DFT results

Calculations on an In atom (neighbours O at 2.08, 2.10, 2.14 and 2.24 Å; nearest metal In at 3.26 Å; 2.17 Å from the defect) at an O vacancy (charge +1; the missing O was bonded to 2 In and 2 Zn; nearest metals In at 1.9 Å, In at 2.2 Å, Zn at 2.4 Å, Zn at 3.1 Å and Zn at 3.6 Å) in amorphous InGaZnO4 with a low mass density of 5.53 g cm⁻³ with r2SCAN (remark: not checked against measurements; a learned potential made the glass; this method's Ga and In couplings were 30 to 70% too small in two measured radicals; the isotropic part lacks core polarization; this form is never the stable one in HSE06) yield an isotropic hyperfine interaction with the indium-115 nucleus of 1097 MHz, a smallest-magnitude eigenvalue of the In-115 hyperfine matrix of 1075 MHz, a ¹¹⁵In HFCC (intermediate-magnitude principal component) of 1079 MHz and a ¹¹⁵In HFCC (largest-magnitude principal component) of 1135 MHz.

Calculations on a boron–carbon defect pair (B_Si–C_O) in α-quartz SiO2 (P3221) (charge -1, spin 1, about C1 symmetry, nucleus: Si with 3 O at 1.63 to 1.64 Å and 1 C at 1.78 Å, 1.78 Å from the atom with the most spin) with HSE06 (remark: the isotropic part lacks core polarization) yield an eigenvalue of A(²⁹Si) closest to zero of 23.6 MHz, a ²⁹Si hyperfine parameter A2 (principal values ordered by magnitude) of 27.1 MHz and a ²⁹Si principal hyperfine coupling constant of largest magnitude of 33.6 MHz.